Q: What does DFT (r2SCAN) give for orthorhombic SmCoGe2 in Cmcm (remark: 4f moments left out)?
A: The magnetic moment per atom is 0.0 μ_B/atom.

Q: What does DFT (r2SCAN) give for cubic Zr2TcCu in Fm-3m?
A: The magnetic moment per atom is 0.0 μ_B/atom.